Simulation summary

orthorhombic HfZr2Ni3Al3 [Amm2] by PBE → formation enthalpy -0.65 eV atom⁻¹
orthorhombic KTiSn2O6 [Amm2] by PBE → density of states N(E) averaged over approximately EF ± 0.4 eV 0.181 states/eV per atom